compound  case  theory  remark  result
OH-terminated α-cristobalite SiO2(101) (4.9 single silanols/nm²)  etch step (*NH)2(*O)SiF + HF(g) + H2O(g) → (*NH)(*O)SiF2···*NH2 + H2O(g) (HF adding across the Si-N back bond, with H2O as the proton's relay; NH in place of two of the site's O neighbours), surface area of 1.63 nm² per cell  ωB97M-V//r²SCAN+rVV10  not checked against measurements; a better way to the gas may need less  product desorption energy 0.55 eV
low-density amorphous InGaZnO4 (5.24 g/cm³)  Ga atom (bonded to 4 O; 3.67 Å from the defect) at an O vacancy (charge +2; the missing O was bonded to 2 In, 1 Ga and 1 Zn; nearest metals Zn at 1.9 Å, Ga at 2.0 Å, In at 2.3 Å, In at 3.1 Å and In at 3.6 Å)  LAK on r²SCAN geometries  such values missed their lab check; a learned potential made the glass; includes a lasting rearrangement of the glass  ⁷¹Ga quadrupole coupling C_Q (eQV_zz/h) 19.0 MHz
TiCl4 adsorbed on fluorinated monoclinic HfO2(-111), with 18.3 F per nm²  coverage 0.76 per nm², intact  HSE06-D3//r²SCAN+rVV10  not checked against measurements; partly dissociated, with a bond stretched by over 18%; the surface is metastable, as it has a lower form; a bond of the surface opens  adsorption energy, negative when adsorption is favourable -1.23 eV
RuH(PF2)* → RuH* + PF2* on Ru(0001)  -  RPBE//rev-vdW-DF2  -  E_TS − E_IS, with the adsorbed reactant as initial state 0.49 eV